Computed values

| Crystal | Space group | Functional | Remark | Result |
|---|---|---|---|---|
| Ba$_3$Ag$_8$Zn$_3$ | Immm | r²SCAN | - | volume per atom 23.8 A^3/atom |
| YScSi$_2$O$_7$ | C2 | r²SCAN | - | conduction-band effective mass 2.20 m0 |
| HoBr$_2$Cl | C2/m | r2SCAN+rVV10 | - | volume per atom 32.8 A^3/atom |
| Y$_3$Ni$_{19}$B$_{10}$ | C2/m | r²SCAN | metallic, and in good metals electrons carry most of the heat | ratio of bulk modulus to shear modulus 2.49; longitudinal speed of sound 6.62 km s⁻¹; transverse sound velocity 3.38 km s⁻¹; average elastic wave velocity v$_m$ 3.79 km s⁻¹; Debye characteristic temperature 522 K; minimum phonon thermal conductivity 1.6 W m-1 K-1 |
| ordered Na$_{1.5}$Li$_{0.5}$BeH$_4$ | P$\bar{3}$m1 | r²SCAN | - | conduction-band effective mass 0.55 m0 |
| ScZnIn | P6$_3$/mmc | r²SCAN | - | plasma frequency 4.04 eV; √⟨v_F²⟩ 4.71 ×10⁵ m/s; ρ·λ 15.5 ×10⁻¹⁶ Ω m²; minimum unscreened plasma frequency 3.62 eV; Drude plasma energy (maximum over directions) 4.78 eV; product of bulk resistivity and mean free path (ρ$_{0λ}$) along the optimal axis 12.1 ×10⁻¹⁶ Ω m² |
| Sr$_3$Ga$_4$Si$_2$ | C2/m | r²SCAN | - | CIE L* 72; a* (CIELAB colour) -4; CIE b* 1; chroma C* 4 |
| Cs$_2$AmCl$_4$ | I4/mmm | HSE | - | calculated band gap 2.05 eV |